First-principles data

- Ca3Bi2 (P-3m1): r²SCAN+rVV10 in-plane (ab) electron effective mass 0.71 m_0, m_e* along c 0.54 m_0
- C8H12F6N3P (P-1): r²SCAN+rVV10 conduction-band effective mass at 24° from [01−1] 4.0 m_0, conduction-band effective mass at 4° from [111] 7.8 m_0
- Rb₂TlVSe₄ (I-42m, No. 121): r²SCAN+rVV10 in-plane (ab) electron effective mass 1.7 m_0, m_e* along c 1.2 m_0
- CaCuO₂ (P2₁/c, No. 14): DFT (r2SCAN) m_e* along c 1.2 m_0, effective mass of electrons along the crystallographic b axis 9.4 m_0